DFT results

LiZrNO (space group Pmmn, #59) by r2SCAN-L (remark: doubtful) -> reciprocal of the direction-averaged inverse hole effective mass 0.480 m0
high tridymite (SiO2), +2.25% shear strain between [11-20] and [0001] by mTASK (remark: doubtful) -> reciprocal of the direction-averaged inverse hole effective mass 1.438 m0
Al5PAs2Sb2 (space group I-4m2, #119), on the lattice of Ga5PAs2Sb2 by rSCAN -> reciprocal of the direction-averaged inverse hole effective mass 0.251 m0
Sn2SeTe (space group Pmn21, #31) by DFT-r2SCAN -> reciprocal of the direction-averaged inverse hole effective mass 0.194 m0